decomposition of surface-bound CH<sub>3</sub> to surface-bound CH<sub>2</sub> and hydrogen adatom on Ru(0001) / harmonic transition-state theory on optB88-vdW//rev-vdW-DF2 (remark: the same calculation in rev-vdW-DF2 missed its lab check on barriers) / lg(k<sub>fwd</sub>/s⁻¹) at 200 °C: 8.8 / lg(k<sub>fwd</sub>/s⁻¹) at 300 °C: 9.6 / lg(k<sub>fwd</sub>/s⁻¹) at 400 °C: 10.1 / 300 °C reverse rate constant per site at unit coverages, log10(k/s⁻¹): 7.5